Simulation summary

compound	symmetry	functional	result
LiAlSi2As4	Pmn21, No. 31	DFT (r2SCAN)	calculated density 3.73 g/cm^3; energy relative to competing phases 40 meV/atom; energy of cohesion 3.59 eV atom⁻¹
MoAs2Se	P-1, No. 2	DFT (r2SCAN)	calculated density 6.31 g/cm^3; energy of cohesion 3.82 eV atom⁻¹; DOS at the Fermi level 0.116 per eV per atom